According to rev-vdW-DF2, the band of the torsion of OH bonded to Si (one mode per cell) at the reacting site before the step O-HfBr3* + H → O-HfBr2* + HBr (earlier: HfBr4 binds at O-H and loses Br as HBr) on α-cristobalite SiO2(101) surface with 4.9 single silanol groups per nm² (simulation cell of 1.6 nm²) (remark: not checked against measurements) has an absolute IR intensity A per cell (E-field perpendicular to the surface) of 0.7 km/mol.

According to DFT (PBEsol), the band of the antisymmetric Si-C stretch of CH3 bonded to Si (mixed with the rock of CH3 bonded to Si; 2 modes per cell) at the reacting site after the step Si-H* + SiMe3(NMe2) → Si-SiMe3* + HNMe2 on Si(110), with one H on each top Si atom (1.3 nm² cell) (remark: not checked against measurements; the product may have lower forms) has an absolute IR intensity A per cell (E-field perpendicular to the surface) of 0.0 km/mol.

At the r2SCAN+rVV10 level, the band of the bend of CH bonded to two C and Ru (mixed with the C-C stretch of CH bonded to two C and Ru; the highest in wavenumber of 6 such; 2 modes per cell) at the reacting site before the step C5H5* + H* → CpH (earlier: CpH dissociates at a bond to H) on bare Ru(0001) (1.0 nm² cell) (remark: not checked against measurements) shows an absolute IR intensity A per cell (E-field perpendicular to the surface) of 0.1 km/mol.

According to r2SCAN+rVV10, the band of the Si-H stretch of SiH2 bonded to N and O (the lower in wavenumber of 2 such; one mode per cell) at the reacting site before the step O-SiH2(NEt2)* + H2O → O-SiH2(OH)* + HNEt2 (earlier: SiH2(NEt2)2 binds at O-H and loses NEt2 as HNEt2) on a-InGaZnO4 (6.9 OH/nm²) (simulation cell of 1.2 nm²) (remark: not checked against measurements; one small patch, and a learned potential made the glass) has an absolute IR intensity A per cell (E-field perpendicular to the surface) of 46 km/mol.

At the DFT (PBEsol) level, the band of the bend of CH bonded to two C (the 9th highest in wavenumber of 9 such; one mode per cell) at the reacting site after the step N-H* + SiPh(OMe)3 → N-SiPh(OMe)2* + MeOH on β-Si3N4(0001) (NH2: 6.0 nm⁻², NH: 6.0 nm⁻²) (simulation cell of 1.5 nm²) (remark: not checked against measurements; the product may have lower forms; rough, from few k-points) shows an infrared intensity per cell, sum of the two in-plane polarizations of 18 km/mol.

According to DFT (PBEsol), the band of the Hf-O stretch of OH bonded to Hf (one mode per cell) at the reacting site before the step O-H* + SiCl4 → O-SiCl3* + HCl on OH-covered monoclinic HfO2(-111) (2.3 terminal OH nm⁻², 2.3 bridging OH nm⁻²) (simulation cell of 1.3 nm²) (remark: not checked against measurements; less sure, as it couples to atoms that were held; rough, from few k-points) has an infrared intensity per cell, sum of the two in-plane polarizations of 26 km/mol.

At the DFT (PBEsol) level, the band of the bend of CH bonded to two C and W (mixed with the C-C stretch of CH bonded to two C and W; the highest in wavenumber of 7 such; 3 modes per cell) at the reacting site after the step aniline → NHPh* + H* (aniline dissociates at a bond to H) on clean (110) surface of tungsten (simulation cell of 1.1 nm²) (remark: not checked against measurements; the product may have lower forms) shows an absolute IR intensity A per cell (E-field perpendicular to the surface) of 0.8 km/mol.

According to r2SCAN+rVV10, the band of the rock of CH3 bonded to N (the 3rd highest in wavenumber of 4 such; one mode per cell) at the reacting site after the step SiMe2(NMe2)2 → SiMe2(NMe2)* + NMe2* on bare (0001) surface of α-Al2O3 (simulation cell of 1.4 nm²) (remark: not checked against measurements; other bonds also changed, which the equation doesn't show; the product may have lower forms) has an absolute IR intensity A per cell (E-field perpendicular to the surface) of 1.7 km/mol.